Compound, Symmetry, System, Functional, Density of states within about 0.4 eV of the Fermi level [states/eV per atom]
Ag₄GeSb₃Te₈, R3̄m, "neutral Ge-on-Te antisite (next to 3 Ag and 3 Sb), supercell size: 32 atoms", DFT (PBEsol), 0.374
Ca-La-Au-Cu compound CaLaAuCu, F4̄3m, -, WC, 0.666